When an As atom occupying a P lattice site (8-fold site) in MgY2Rh4P3 [C222, no. 21] (1 out of 9) is calculated with HSE06 hybrid DFT, the near-Fermi-level density of states (DOS, window half-width ≈ 0.4 eV) is 0.295 states/eV per atom. When Hg substituting for Au (next to 4 Ag and 8 Au) in Au5Ag4 [I4/mmm] (1 in 15) is calculated with DFT (PBEsol), the near-Fermi-level density of states (DOS, window half-width ≈ 0.4 eV) is 0.298 states/eV per atom. We ran DFT (PBEsol) on Fe3PtNi8 [P2/m] and found that its near-Fermi-level density of states (DOS, window half-width ≈ 0.4 eV) is 0.891 states/eV per atom, its degree of spin polarisation around EF is -57.80 % and its maximum local spin moment is 2.921 μ_B. We ran r2SCAN meta-GGA on S substituting for C (site 5 of 8) in TaNbC2 [R3m] (12.5% S) and found that its near-Fermi-level density of states (DOS, window half-width ≈ 0.4 eV) is 0.335 states/eV per atom. When a W atom occupying a Cr lattice site in Hf2CrSi2 [P4/mbm, no. 127] (1 out of 6) is calculated with r2SCAN+rVV10, the near-Fermi-level density of states (DOS, window half-width ≈ 0.4 eV) is 0.426 states/eV per atom. We ran DFT (PBEsol) on an Au atom occupying a Fe lattice site (next to 8 Fe) in Fe3Si [Fm-3m, no. 225] (1 out of 24) and found that its near-Fermi-level density of states (DOS, window half-width ≈ 0.4 eV) is 0.879 states/eV per atom, its degree of spin polarisation around EF is 11.52 %, its M_tot per cell is 36.79 μ_B and its maximum local spin moment is 2.527 μ_B. When a neutral vacant Zn site in Ag2ZnGeTe4 [I-42m, no. 121] (supercell of 32 atoms) is calculated with r2SCAN+SOC, the near-Fermi-level density of states (DOS, window half-width ≈ 0.4 eV) is 0.347 states/eV per atom. When a vanadium atom occupying a Pd lattice site in FeSi-type PdAl (V doping level: 6.25%) is calculated with HSE06 hybrid DFT, the near-Fermi-level density of states (DOS, window half-width ≈ 0.4 eV) is 0.198 states/eV per atom, the degree of spin polarisation around EF is 9.79 %, the M_tot per cell is 3.057 μ_B and the maximum local spin moment is 2.508 μ_B.